Calculated properties

Compound	Symmetry	System	Method	Remark	⁶⁷Zn quadrupolar coupling constant CQ [MHz]	Electric field gradient asymmetry parameter	Spin density integrated over the atom's Voronoi cell [electrons]	s-projected spin magnetization within the atom's PAW sphere [electrons]	net p-electron spin within the atom's projector augmented-wave sphere [electrons]	Integrated d spin density inside the atomic PAW sphere [electrons]
wurtzite ZnO	P63mc	N on O's site next to N on O's site, charge +1, spin 1/2, about C1 symmetry, nucleus: Zn with 3 O at 1.92 to 1.93 Å and 1 N at 2.11 Å, 2.82 Å from the atom with the most spin	HSE06 hybrid DFT	this charge is never the stable one	40.2	0.05	0.025	0.006	0.011	0.007